Na6Si2O7 (space group P1, #1) was studied in DFT-LDA, where its theoretical smallest direct gap equals 3.68 eV. Within r²SCAN, VHO (space group P4/mmm, #123) is found to have a net spin moment of 0.00 Bohr magnetons per atom.